Simulation summary

1. RaBa2O2Te [Immm, No. 71]: DFT-r2SCAN total magnetic moment per atom 0.00 μB per atom
2. BaAgSb [P63/mmc, No. 194]: r2SCAN+rVV10 total magnetic moment per atom 0.00 μB per atom
3. ScAlGe [P4/nmm, No. 129]: DFT-r2SCAN total magnetic moment per atom 0.00 μB per atom
4. Ti6OsSb [P4/mmm]: DFT-r2SCAN total magnetic moment per atom 0.62 μB per atom